With r²SCAN, we obtain for CaZnGe<sub>2</sub> (No. 11) a PDOS(E<sub>F</sub>) of calcium 3d orbitals per eV per atom of Ca of 0.17, a PDOS(E<sub>F</sub>) of zinc 3d orbitals per eV per atom of Zn of 0.009, a PDOS(E<sub>F</sub>) of germanium 4s orbitals per eV per atom of Ge of 0.022 and a PDOS(E<sub>F</sub>) of germanium 4p orbitals per eV per atom of Ge of 0.24. With r²SCAN, we obtain for Sr<sub>2</sub>Rh<sub>4</sub>GaSn<sub>3</sub> (No. 115) a PDOS(E<sub>F</sub>) of strontium 4d orbitals per eV per atom of Sr of 0.38, a PDOS(E<sub>F</sub>) of rhodium 4d orbitals per eV per atom of Rh of 0.46, a PDOS(E<sub>F</sub>) of gallium 4s orbitals per eV per atom of Ga of 0.070, a PDOS(E<sub>F</sub>) of gallium 4p orbitals per eV per atom of Ga of 0.51, a PDOS(E<sub>F</sub>) of tin 5s orbitals per eV per atom of Sn of 0.052 and a PDOS(E<sub>F</sub>) of tin 5p orbitals per eV per atom of Sn of 0.41. With r²SCAN, we obtain for Rh<sub>2</sub>ZnGa (No. 123) a PDOS(E<sub>F</sub>) of rhodium 4d orbitals per eV per atom of Rh of 0.41, a PDOS(E<sub>F</sub>) of zinc 3d orbitals per eV per atom of Zn of 0.014, a PDOS(E<sub>F</sub>) of gallium 4s orbitals per eV per atom of Ga of 0.025 and a PDOS(E<sub>F</sub>) of gallium 4p orbitals per eV per atom of Ga of 0.12. With r²SCAN, we obtain for SrAgZn<sub>2</sub> (No. 160) a PDOS(E<sub>F</sub>) of strontium 4d orbitals per eV per atom of Sr of 0.72, a PDOS(E<sub>F</sub>) of silver 4d orbitals per eV per atom of Ag of 0.044 and a PDOS(E<sub>F</sub>) of zinc 3d orbitals per eV per atom of Zn of 0.007. With r²SCAN, we obtain for Pd<sub>2</sub>Cu<sub>5</sub>Au (No. 139) a PDOS(E<sub>F</sub>) of palladium 4d orbitals per eV per atom of Pd of 0.17, a PDOS(E<sub>F</sub>) of copper 3d orbitals per eV per atom of Cu of 0.12 and a PDOS(E<sub>F</sub>) of gold 5d orbitals per eV per atom of Au of 0.098. Calculations on Fe2WSi (P4/mmm) with r²SCAN yield a PDOS(E<sub>F</sub>) of iron 3d orbitals per eV per atom of Fe of 0.29, a PDOS(E<sub>F</sub>) of tungsten 5d orbitals per eV per atom of W of 0.24 and a PDOS(E<sub>F</sub>) of silicon 3p orbitals per eV per atom of Si of 0.068. With r²SCAN, we obtain for Pd<sub>2</sub>Cu<sub>5</sub>Ag (No. 139) a PDOS(E<sub>F</sub>) of palladium 4d orbitals per eV per atom of Pd of 0.17, a PDOS(E<sub>F</sub>) of copper 3d orbitals per eV per atom of Cu of 0.13 and a PDOS(E<sub>F</sub>) of silver 4d orbitals per eV per atom of Ag of 0.066. With r²SCAN, we obtain for PrMn2Si2 (I4/mmm) a PDOS(E<sub>F</sub>) of praseodymium 5d orbitals per eV per atom of Pr of 0.53, a PDOS(E<sub>F</sub>) of manganese 3d orbitals per eV per atom of Mn of 0.84 and a PDOS(E<sub>F</sub>) of silicon 3p orbitals per eV per atom of Si of 0.24. With r²SCAN, we obtain for Sc<sub>2</sub>IrGa (No. 123) a PDOS(E<sub>F</sub>) of scandium 3d orbitals per eV per atom of Sc of 0.45, a PDOS(E<sub>F</sub>) of iridium 5d orbitals per eV per atom of Ir of 0.78, a PDOS(E<sub>F</sub>) of gallium 4s orbitals per eV per atom of Ga of 0.048 and a PDOS(E<sub>F</sub>) of gallium 4p orbitals per eV per atom of Ga of 0.21. With r²SCAN, we obtain for Ti<sub>2</sub>NbN (No. 166) a PDOS(E<sub>F</sub>) of titanium 3d orbitals per eV per atom of Ti of 0.84, a PDOS(E<sub>F</sub>) of niobium 4d orbitals per eV per atom of Nb of 0.95 and a PDOS(E<sub>F</sub>) of nitrogen 2p orbitals per eV per atom of N of 0.053. Calculations on Zr<sub>3</sub>Pd<sub>2</sub>ZnAl<sub>3</sub> (No. 189) with r²SCAN yield a PDOS(E<sub>F</sub>) of zirconium 4d orbitals per eV per atom of Zr of 1.13, a PDOS(E<sub>F</sub>) of palladium 4d orbitals per eV per atom of Pd of 0.29, a PDOS(E<sub>F</sub>) of zinc 3d orbitals per eV per atom of Zn of 0.021 and a PDOS(E<sub>F</sub>) of aluminum 3p orbitals per eV per atom of Al of 0.22. With r²SCAN, we obtain for Sr<sub>3</sub>Rh<sub>4</sub>As<sub>4</sub> (No. 47) a PDOS(E<sub>F</sub>) of strontium 4d orbitals per eV per atom of Sr of 0.24, a PDOS(E<sub>F</sub>) of rhodium 4d orbitals per eV per atom of Rh of 0.57, a PDOS(E<sub>F</sub>) of arsenic 4s orbitals per eV per atom of As of 0.015 and a PDOS(E<sub>F</sub>) of arsenic 4p orbitals per eV per atom of As of 0.41. With r²SCAN, we obtain for Y2CuAl7 (P4mm) a PDOS(E<sub>F</sub>) of yttrium 4d orbitals per eV per atom of Y of 0.56, a PDOS(E<sub>F</sub>) of copper 3d orbitals per eV per atom of Cu of 0.048 and a PDOS(E<sub>F</sub>) of aluminum 3p orbitals per eV per atom of Al of 0.18. With r²SCAN, we obtain for ScPdZn<sub>11</sub> (No. 12) a PDOS(E<sub>F</sub>) of scandium 3d orbitals per eV per atom of Sc of 1.39, a PDOS(E<sub>F</sub>) of palladium 4d orbitals per eV per atom of Pd of 0.24 and a PDOS(E<sub>F</sub>) of zinc 3d orbitals per eV per atom of Zn of 0.009. With r²SCAN, we obtain for PdAg2Au4 (Cmmm) a PDOS(E<sub>F</sub>) of palladium 4d orbitals per eV per atom of Pd of 0.60, a PDOS(E<sub>F</sub>) of silver 4d orbitals per eV per atom of Ag of 0.035 and a PDOS(E<sub>F</sub>) of gold 5d orbitals per eV per atom of Au of 0.095. With r²SCAN, we obtain for Li<sub>2</sub>PtP (No. 160) a PDOS(E<sub>F</sub>) of platinum 5d orbitals per eV per atom of Pt of 0.35 and a PDOS(E<sub>F</sub>) of phosphorus 3p orbitals per eV per atom of P of 0.51.